Simulation summary

With r²SCAN+rVV10, we obtain for monoclinic Cu2HfSe3 (space group #12) a shear modulus of 28 GPa and a Young's modulus of 73 GPa.
With DFT (r2SCAN), we obtain for CaIn2SnN4 (space group I-42m) a shear modulus of 43 GPa and a Young's modulus of 115 GPa.
With DFT (r2SCAN), we obtain for cubic Ni2SiO4 (dinickel orthosilicate) (space group #227) a shear modulus of 107 GPa and a Young's modulus of 277 GPa. Experimentally, it has a shear modulus of 106 GPa (spinel, single crystal, 298 K).
Calculations on orthorhombic BiMnSnO5 (space group #55) with r²SCAN+U yield a shear modulus of 56 GPa and a Young's modulus of 144 GPa.
With DFT (r2SCAN), we obtain for MgGa2GeN4 (space group Pmn21) a shear modulus of 102 GPa and a Young's modulus of 257 GPa.
With r²SCAN+U, we obtain for orthorhombic Sr2CuO3 (distrontium copper trioxide) (space group #71) a shear modulus of 61 GPa and a Young's modulus of 154 GPa.
With DFT (r2SCAN), we obtain for monoclinic NdYO2(O2) (space group #8) a shear modulus of 59 GPa and a Young's modulus of 156 GPa.
With DFT (r2SCAN), we obtain for orthorhombic InGa4AlN6 (space group #25) a shear modulus of 101 GPa and a Young's modulus of 257 GPa.